DFT results

r2SCAN meta-GGA gives a dilute Mg solute in Co6Ge2Si (space group Amm2) a Mg solution enthalpy of 0.01 eV, an enthalpy of solution of Mg at saturation of 0.43 eV and a lattice volume change per dissolved magnesium atom of 5.0 Å3.
r2SCAN meta-GGA gives a single magnesium impurity atom in Ta2GaN (space group P6_3/mmc) a Mg solution enthalpy of -0.27 eV, an enthalpy of solution of Mg at saturation of 0.55 eV and a lattice volume change per dissolved magnesium atom of -0.3 Å3.
r2SCAN meta-GGA predicts that a single magnesium impurity atom in Co8Pd (space group I4/mmm) has a Mg solution enthalpy of 0.32 eV, an enthalpy of solution of Mg at saturation of 2.17 eV and a lattice volume change per dissolved magnesium atom of 4.8 Å3.
r2SCAN meta-GGA gives a single magnesium impurity atom in Ti8C2N3 (space group C2/m) a Mg solution enthalpy of 0.89 eV, an enthalpy of solution of Mg at saturation of 0.89 eV and a lattice volume change per dissolved magnesium atom of 2.0 Å3.
r2SCAN meta-GGA predicts that a single magnesium impurity atom in HfTi2N4 (space group Cmcm) has a Mg solution enthalpy of 0.18 eV, an enthalpy of solution of Mg at saturation of 2.53 eV and a lattice volume change per dissolved magnesium atom of 2.5 Å3.
r2SCAN meta-GGA predicts that a single magnesium impurity atom in CoIr2 (space group Immm) has a Mg solution enthalpy of -0.45 eV, an enthalpy of solution of Mg at saturation of 0.79 eV and a lattice volume change per dissolved magnesium atom of 1.3 Å3.
r2SCAN meta-GGA gives a single magnesium impurity atom in MnGe2 (space group I4/mcm) a Mg solution enthalpy of -0.12 eV, an enthalpy of solution of Mg at saturation of 0.48 eV and a lattice volume change per dissolved magnesium atom of 7.8 Å3.
r2SCAN meta-GGA predicts that a dilute Mg solute in Co8Ir (space group I4/mmm) has a Mg solution enthalpy of 0.36 eV, an enthalpy of solution of Mg at saturation of 1.59 eV and a lattice volume change per dissolved magnesium atom of 4.3 Å3.
r2SCAN meta-GGA gives a single magnesium impurity atom in FeCo4 (space group I4/m) a Mg solution enthalpy of 0.48 eV, an enthalpy of solution of Mg at saturation of 0.48 eV and a lattice volume change per dissolved magnesium atom of 3.9 Å3.
r2SCAN meta-GGA gives a single magnesium impurity atom in TiFeGe2 (space group Pbam) a Mg solution enthalpy of 0.02 eV, an enthalpy of solution of Mg at saturation of 0.54 eV and a lattice volume change per dissolved magnesium atom of 2.9 Å3.
r2SCAN meta-GGA predicts that a single magnesium impurity atom in V5SiC2 (space group I4/mcm) has a Mg solution enthalpy of 2.00 eV, an enthalpy of solution of Mg at saturation of 2.00 eV and a lattice volume change per dissolved magnesium atom of 3.9 Å3.